First-principles data

Crystal	Symmetry	System	Theory	Remark	Result
SrSnSSe	P4/mmm	-	r²SCAN	without LO-TO splitting	highest zone-center phonon frequency 220 cm-1
Ag2Na3H5	C2/m	-	HSE06	-	computed smallest direct gap 2.625 eV; hole mass (harmonic mean over directions) 0.987 m_e
ZrSc2Pt3Pd3In3	Imm2	+2% biaxial strain in the (100) plane	HISS	-	volume 17.9 Å³/atom
scandium tantalate (ScTaO4)	Pnc2	-	MACE-MPA-0+D3(BJ) (machine-learned potential)	-	bulk modulus 166 GPa